{"compound": "amorphous Ga-Zn oxide (Ga:Zn = 5:1)", "system": "Ga atom (bonded to 5 O; to 6 O without the defect; 2.44 Å from the defect) at an O vacancy with one H 4.0 Å away (charge +1; as H on metal; the missing O was bonded to 3 Ga; the metals nearest to the vacant site are Ga at 1.7 Å, Ga at 2.1 Å, Ga at 2.4 Å, Ga at 3.0 Å and Ga at 3.4 Å)", "method": "r²SCAN", "remark": "such values missed their lab check; a learned potential made the glass; includes a lasting rearrangement of the glass", "NQCC C_Q for Ga-71 [MHz]": 12.7, "ηQ": 0.74}
{"compound": "a-GaZnO (Ga:Zn = 1:1)", "system": "Ga atom (bonded to 4 O at 1.84 to 1.86 Å), undefected host, quenched structure no. 8", "method": "r²SCAN with semicore states", "remark": "such values missed their lab check; a learned potential made the glass", "NQCC C_Q for Ga-71 [MHz]": 9.4}
{"compound": "Ga2O3 in the amorphous state", "system": "Ga atom (bonded to 4 O; 3.94 Å from the defect) at an O vacancy (charge 0; the missing O was bonded to 3 Ga; nearest metals Ga at 1.6 Å, Ga at 1.6 Å, Ga at 2.7 Å, Ga at 3.1 Å and Ga at 3.6 Å)", "method": "HSE06 on r²SCAN geometries", "remark": "such values missed their lab check; a learned potential made the glass", "NQCC C_Q for Ga-71 [MHz]": -14.7}
{"compound": "amorphous In-Ga-Zn oxide (In:Ga:Zn = 2:3:1)", "system": "Ga atom (with a share of the trapped electrons; neighbours O at 1.86, 1.88 and 1.89 Å; nearest metal Zn at 2.45 Å; 1.65 Å from the defect) at an O vacancy (charge 0; the missing O was bonded to 2 In, 1 Ga and 1 Zn; nearest metals Zn at 1.6 Å, Ga at 1.7 Å, In at 2.4 Å, In at 2.6 Å and In at 3.5 Å)", "method": "r²SCAN", "remark": "such values missed their lab check; a learned potential made the glass; the sign means little, as η is near 1", "NQCC C_Q for Ga-71 [MHz]": 5.6, "ηQ": 0.93}
{"compound": "a-InGaO (In:Ga = 1:5)", "system": "Ga atom (bonded to 5 O at 1.86 to 2.00 Å), undefected host, quenched structure no. 7", "method": "LAK on r²SCAN geometries", "remark": "such values missed their lab check; a learned potential made the glass; the sign means little, as η is near 1", "NQCC C_Q for Ga-71 [MHz]": -15.6}
{"compound": "In-Ga-Zn oxide (amorphous, 1:4:1 metal atomic ratio)", "system": "Ga atom (bonded to 4 O at 1.83 to 1.95 Å) (the 2nd highest in coupling of 3 such), undefected host, quenched structure no. 7", "method": "LAK on r²SCAN geometries", "remark": "such values missed their lab check; a learned potential made the glass", "NQCC C_Q for Ga-71 [MHz]": 19.8}
{"compound": "a-InGaO (In:Ga = 1:2)", "system": "Ga atom (with a share of the trapped electrons; neighbours O at 1.85, 1.86 and 2.00 Å; nearest metal In at 2.79 Å; 1.47 Å from the defect) at an O vacancy (charge 0; the missing O was bonded to 2 In and 1 Ga; nearest metals Ga at 1.5 Å, In at 1.8 Å, In at 2.3 Å, Ga at 3.4 Å and Ga at 3.4 Å)", "method": "LAK on r²SCAN geometries", "remark": "such values missed their lab check; a learned potential made the glass", "NQCC C_Q for Ga-71 [MHz]": 20.3, "ηQ": 0.55}
{"compound": "amorphous In-Ga-Zn oxide (In:Ga:Zn = 1:2:1)", "system": "Ga atom (bonded to 5 O; 3.64 Å from the defect) at an O vacancy holding one H (charge +1; as H on metal; the missing O was bonded to 1 In and 2 Ga; nearest metals Ga at 1.9 Å, In at 2.1 Å, Ga at 2.4 Å, Zn at 2.8 Å and In at 3.6 Å)", "method": "LAK on r²SCAN geometries", "remark": "such values missed their lab check; a learned potential made the glass", "NQCC C_Q for Ga-71 [MHz]": -11.0}
{"compound": "amorphous Ga-Zn oxide (Ga:Zn = 2:1)", "system": "Ga atom (bonded to 4 O; 3.96 Å from the defect) at an O vacancy (charge 0; the missing O was bonded to 2 Ga and 1 Zn; nearest metals Ga at 1.5 Å, Ga at 1.6 Å, Zn at 2.4 Å, Zn at 3.1 Å and Ga at 3.2 Å)", "method": "LAK on r²SCAN geometries", "remark": "such values missed their lab check; a learned potential made the glass", "NQCC C_Q for Ga-71 [MHz]": 17.5}
{"compound": "a-InGaZnO4 (cooling rate 3 K/ps)", "system": "Ga atom (bonded to 4 O; 3.21 Å from the defect) at an O vacancy holding one H (charge +1; as H on metal; the missing O was bonded to 2 In and 2 Zn; nearest metals Zn at 1.9 Å, In at 2.0 Å, Zn at 2.3 Å, In at 2.4 Å and Ga at 3.4 Å)", "method": "LAK on r²SCAN geometries", "remark": "such values missed their lab check; a learned potential made the glass", "NQCC C_Q for Ga-71 [MHz]": -13.0}
{"compound": "a-InGaO (In:Ga = 1:1)", "system": "Ga atom (bonded to 4 O at 1.83 to 1.88 Å) (the highest in coupling of 3 such), undefected host, quenched structure no. 8", "method": "r²SCAN with semicore states", "remark": "such values missed their lab check; a learned potential made the glass", "NQCC C_Q for Ga-71 [MHz]": 33.3}